Computed values

[GGA-PBEsol] N_i in bcc Mo at the asymmetric Σ75 GB (3 -4 0)/(2 -11 10), 52.2°, MLFF-screened site, rank 2 out of 147 counting from the most stable, areal solute concentration 0.67 atoms/nm² (remark: not checked against measurements): binding energy relative to the solute's most stable bulk Mo site, negative when bound = -2.01 eV